Simulation summary

[r²SCAN+rVV10] TlCuHfTe3 (Cmcm): magnetic moment = 0.00 μB per atom
[r²SCAN+rVV10] Pb₂TeSe (I4₁/amd): magnetic moment = 0.00 μB per atom
[DFT (r2SCAN)] TaVCS₂ (Pnma) (remark: the magnetic order is undecided): magnetic moment = 0.00 μB per atom
[DFT (r2SCAN)] NaBiO₂ (C2/c): magnetic moment = 0.00 μB per atom
[r²SCAN+rVV10] Zn₃GaSbTe₃ (Pmm2): magnetic moment = 0.00 μB per atom
[DFT (r2SCAN)] La₃IrBe₃B₂ (P6̄2m): magnetic moment = 0.15 μB per atom
[r²SCAN+rVV10] HfTiO₄ (P2₁2₁2): magnetic moment = 0.00 μB per atom
[DFT-PBEsol] TiNbS₂ (Imm2): magnetic moment = 0.00 μB per atom